We ran CCSD(T)//ωB97X-D3(BJ) on gaseous WF2(OH) (name: difluoro(hydroxo)tungsten) (remark: not checked against measurements) and found that its anion vertical detachment energy is 1.28 eV. We ran PBE0-D3(BJ)//ωB97X-D3(BJ) on the gas-phase dissociative electron attachment e⁻ + C5Me5H → C5Me5⁻ + H (parent molecule: pentamethylcyclopentadiene) (remark: not checked against measurements) and found that its thermochemical threshold energy at 0 K is 1.92 eV. When the band of the symmetric Si-Cl stretch of Cl bonded to Si (one mode per cell) at the reacting site after the step SiCl2(g) + Cl* → SiCl3* (at a surface Si atom) on chlorine-terminated Si(110) surface (1.3 nm² cell) is calculated with r2SCAN+rVV10 (remark: the product may have lower forms), the harmonic wavenumber is 502 cm-1. When vacancy-mediated migration of rhodium in Al3Sc (Pm-3m) (on Al's site, paired with a vacancy of Al) is calculated with RPBE on r2SCAN geometries (remark: not checked against measurements), the solute-vacancy binding energy (positive if they attract) is -0.11 eV. When an O atom (bonded to 1 In and 2 Zn; 3.22 Å from the defect) at an O vacancy (charge 0; the missing O was bonded to 2 In and 1 Ga; nearest metals In at 1.7 Å, Ga at 1.7 Å, In at 1.8 Å, Zn at 3.4 Å and In at 3.8 Å) in low-density a-InGaZnO4 (ρ = 4.75 g/cm³) is calculated with r2SCAN (remark: not checked against measurements; a learned potential made the glass; with the core hole its sign may differ), the initial-state O 1s binding-energy shift (relative to its element's mean in the defect-free film) is -0.62 eV and the initial-state O 1s binding-energy shift (relative to the same atom without the defect) is -0.03 eV. When an unsupported nanowire of diameter 0.84 nm with its axis along [2-1-10], made of NbSi2 (P6222) (18 atoms per repeat, as Nb6Si12, 300 K, current along the wire) is calculated with r2SCAN (remark: not checked against measurements; partly reconstructed from the ideal cut), the ballistic conductance (Fermi level shifted by -0.2 eV) is 3.39 G₀, the ballistic conductance (Fermi level shifted by -0.1 eV) is 4.62 G₀, the ballistic conductance (Fermi level shifted by +0.1 eV) is 2.19 G₀ and the ballistic conductance (Fermi level shifted by +0.2 eV) is 2.95 G₀. When an O vacancy in a stack of monoclinic HfO2(010) between W(110) electrodes with 5.6 more O per nm² (3.9 Å from the electrode's outer plane at interface 1, in the monoclinic HfO2, at a site bonded to 3 Hf, 9.4×10¹³ per cm²) is calculated with r2SCAN (remark: one site in one model), the number of Bader electrons that the electrode gains from the defect is 1.06 and the shortest distance across the vacancy, Hf-Hf is 3.81 Å. We ran r2SCAN+rVV10 on a Pca2_1 Hf0.5Zr0.5O2 (011) slab in vacuum (8 cation layers) (polar axis c, Hf and Zr in alternate planes, with 3 H2O taken up on each face and 1 × (H⁺ taken off on the positive face and H⁺ added on the negative face) per 37 Å² cell) (remark: not checked against measurements) and found that its mean bond length of H2O bound to 1 cation (at the polarization's positive face) is 2.16 Å and its mean Bader charge of H2O bound to 1 cation (at the polarization's positive face) is 0.01 e. We ran scalar-relativistic CCSD(T) on an isolated pair of neutral Cl and Hg atoms (lowest electronic state found, head-on collision, by centre-of-mass energy) (remark: not checked against measurements) and found that its distance of closest approach (at 1000 eV) is 0.615 Å. When the gas-phase reaction GeH3(tBu) → GeH4 + Me2C=CH2 is calculated with transition-state theory on PBE0-D3(BJ) (remark: not checked against measurements), the log10 of the high-pressure rate constant in s⁻¹ (200 °C) is -28.9, the log10 of the high-pressure rate constant in s⁻¹ (300 °C) is -21.5 and the log10 of the high-pressure rate constant in s⁻¹ (400 °C) is -16.2. When the gas-phase reaction Al(N(CH3)2)2(CH3O) → AlH(N(CH3)2)(CH3O) + CH3NCH2 is calculated with transition-state theory on ωB97M-V//PBE0-D3(BJ) with Lindemann falloff (remark: this method missed its lab check on main-group rates), the log10 of the rate constant in s⁻¹ (300 °C, in 100 Pa of N2) is -3.3. When a surface Si atom (bonded to 3 N, and to S of the adsorbate; 0.3 Å below the adsorbate-free surface's top heavy atom) beside intact adsorbed EtSH on bare β-Si3N4 (0001) surface (coverage 0.67 per nm²) is calculated with PBEsol ΔSCF on r2SCAN+rVV10 geometries (remark: its lab check passed, but had no case like this; the surface is metastable, as it has a lower form; at best metastable, as a reacted form is lower), the core-level Si 2p3/2 binding energy (from the vacuum level of the adsorbate-free surface, calibrated to one measured line) is 106.80 eV and the core-level Si 2p3/2 binding-energy shift (relative to the substrate's own line) is 0.07 eV. When HexSH adsorbed on bare Cu2O(111) (coverage 0.81 per nm², intact) is calculated with HSE06-D3//r2SCAN+rVV10 (remark: not checked against measurements), the adsorption energy (negative if bound) is -2.34 eV. We ran B2GP-PLYP-D3(BJ)//ωB97X-D3(BJ) on the gas-phase ion-pair formation e⁻ + BF3(NCMe) → BF2(NCMe)⁺ + F⁻ + e⁻ (NCMe: acetonitrile) (remark: not checked against measurements) and found that its thermochemical threshold energy at 0 K is 8.91 eV. When anatase TiO2 co-doped with 1 N and 1 F on O sites per 8 formula units (lowest arrangement found, stress-free) is calculated with HSE06 on r2SCAN+rVV10 geometries (remark: the same calculation in r2SCAN+rVV10 missed its lab check; these methods wrongly put other TiO2 phases below rutile), the energy relative to the rutile phase is -80.1 meV per formula unit. We ran HSE06 at r2SCAN's lattice on the hydrogen interstitial complexed with substitutional niobium on the hafnium site in baddeleyite-type HfO2 (charge 0, C1 symmetry, local vibrational mode: the highest of 3, mainly a stretch of Nb-H) and found that its harmonic wavenumber is 1991 cm-1. We ran LDA on wurtzite Zn0.67Mg0.33O containing 16.7 at.% beryllium relative to total cations (stress-free, one quasi-random Zn24Mg16Be8O48 cell, uniform polarization reversal through the layered hexagonal structure) (remark: not checked against measurements) and found that its switching barrier is 105.6 meV per formula unit, its energy of the reversed state relative to the start, with the dopants left in place is -0.6 meV per formula unit and its spontaneous polarization (half the charge switched along c) is 88.8 μC/cm². We ran RPBE on rescaled r2SCAN geometries on an unsupported nanowire of diameter 0.61 nm with its axis along [110], made of PtAl (P213) (14 atoms per repeat, as Al7Pt7, 300 K, current along the wire) (remark: not checked against measurements; partly reconstructed from the ideal cut) and found that its ballistic conductance is 2.45 G₀, its ballistic conductance per cross-sectional area is 0.628 ×10¹⁵ S/m², its ratio to the bulk's ballistic conductance per area is 2.78 and its ratio to the bulk's conductivity (at the same constant relaxation time) is 2.76. We ran ωB97M-V//ωB97X-D3(BJ) on the reactant complex of the gas-phase abstraction IrH(CO)4 + H → Ir(CO)4 + H2 (doublet) (remark: not checked against measurements; strong spin-orbit coupling is left out) and found that its enthalpy at 298 K relative to the separated reactants is 0.6 kJ/mol. When one Cl2 molecule in OSG (SiCOH) with two methyl groups per three Si atoms (modeled as Si27C18O45H54) is calculated with r2SCAN on r2SCAN+rVV10 geometries (remark: not checked against measurements; the glass is a bond-switching model; for the intact gas, which may also react with the glass; in some cells a lower path may be missing, or the top is approximate, as no saddle converged, or what the saddle joins is unconfirmed), the barrier to permeation (highest point of the easiest path through the glass, relative to the free gas, median over 5 cells) is 0.71 eV and the barrier to diffusion (highest point of the easiest path through the glass, relative to the lowest site, median over 5 cells) is 0.85 eV. We ran PBEsol on HSE06 geometries on N on O's site next to P on Si's site in α-quartz SiO2 (P3221) (charge -1, spin 1/2, about C1 symmetry, nucleus: Si with 4 O at 1.60 to 1.62 Å, 2.99 Å from the atom with the most spin) (remark: this charge is never the stable one) and found that its net spin on the atom (in its Voronoi cell) is 0.004 electrons. When Si3Ge (P-4m2) with Te on 4.17% of the Si sites (1.5×10²¹ cm⁻³) (ordered alloy, periodic array of neutral dopants, site beside 2 Si and 2 Ge, at the undoped r2SCAN lattice, site symmetry mm2, no spin-orbit coupling) is calculated with TASK on r2SCAN geometries (remark: not checked against measurements; another form is close in energy, and other methods may prefer it; the sampled k-points may miss some valleys), the Fermi level above the conduction band edge (undoped host with as many electrons in jellium) is 0.822 eV. When a two-atom system of uncharged Se and Sn in free space (lowest electronic state found, classical scattering by the repulsive part of the potential, by centre-of-mass energy) is calculated with scalar-relativistic CCSD(T) (remark: not checked against measurements), the momentum-transfer cross section (at 100 eV) is 4.76 Å² and the momentum-transfer cross section (at 300 eV) is 3.05 Å². We ran ωB97X-D3(BJ) on gaseous Si(OEt)3⁻ (singlet, anion of: triethoxosilicon) and found that its shortest Si-O distance (center to ligand) is 1.723 Å, its longest Si-O distance (center to ligand) is 1.761 Å, its smallest O-Si-O angle is 95 degrees and its largest O-Si-O angle is 101 degrees.